| Crystal | Theory | Remark | ΔE of reaction with adsorbates at infinite separation [eV] |
|---|---|---|---|
| C2H6* → C2H5* + H* on Hf/N-terminated HfN(100) | RPBE//rev-vdW-DF2 | not checked against measurements; the program warned about an electronic state | -0.12 |